First-principles data

alpha-MoB$_2$ (shear strain of +2.25% between the [0001] and [11-20] directions) was studied in AM05, where its calculated energy band gap equals 0.00 eV. When unstrained MoB2 (hexagonal, P6/mmm) is measured, the band gap is 0 eV (metallic, no gap).
Al$_4$Ta$_3$C$_6$ (#166) was studied in PBEsol, where its volume per atom equals 11.1 Å³ per atom.
InAsAl$_2$N$_4$ (#111) was studied in SevenNet-0 (machine-learned potential), where its volume per atom equals 12.9 Å³ per atom.
NbVC$_2$ (#166) was studied in PBE, where its lattice parameter along the a axis equals 3.074 Å, its c-axis lattice parameter equals 14.90 Å, its ρ equals 6.858 g/cc and its average nearest-neighbour interatomic distance equals 2.147 Å.
Within r2SCAN, ScAlO$_3$ (#74) is found to have an electron effective mass m* of 1.62 m_0.
NaAgIn$_2$S$_4$ (#12) (at p = 2 GPa) was studied in PET-MAD-S 1.6+D3(BJ) (machine-learned potential), where its volume per atom equals 19.7 Å³ per atom.
Pb$_6$ZnSe$_7$ (#166) was studied in HSE06, where its calculated energy band gap equals 0.42 eV.
Al$_2$PAs (#160) (+2% biaxial strain parallel to (0001), zero out-of-plane strain) was studied in PBEsol, where its calculated energy band gap equals 1.36 eV.
Within SCAN, MnCo4Ni3 (P-4m2) is found to have a total magnetic moment per atom of 1.59 μB per atom.
SnSi$_2$ (#8) (uniaxially strained by +2.4% along [100]) was studied in PBEsol, where its volume per atom equals 24.6 Å³ per atom.
Within r2SCAN, MoV$_3$O$_8$ (#12) is found to have a DOS within ~0.4 eV of E$_F$ of 0.409 states/eV per atom, a spin polarization near the Fermi level of 94.21 % and a largest atomic spin magnetic moment of 1.206 μ_B.
RbCuH$_2$O$_2$ (#5) was studied in r2SCAN (remark: doubtful: it includes the strain energy of another functional's geometry), where its formation enthalpy equals -1.02 eV atom⁻¹.
Within PBE, NaNbF$_3$ (#221) (at p = 12 GPa) is found to have a volume per atom of 13.8 Å³ per atom.
Au5Sn (R32) (+0.75% biaxial strain in the (0001) plane) was studied in r2SCAN, where its DOS within ~0.2 eV of E$_F$ equals 0.273 states/eV per atom.
Within PBE+D3, tetragonal NaAlH$_4$ ((001) plane strained biaxially by -1.5%) is found to have a calculated energy band gap of 4.63 eV.
Within r2SCAN+rVV10, Mo$_4$SSe$_3$Te$_4$ (#6) (uniaxially strained by -0.8% along [010]) is found to have a calculated energy band gap of 0.49 eV.